Computed values

| crystal | space group | method | permittivity at 633 nm (ε1) | permittivity at 633 nm (ε2) |
|---|---|---|---|---|
| Ti3Co4In | P4/mmm | DFT (r2SCAN) | 17 | 29 |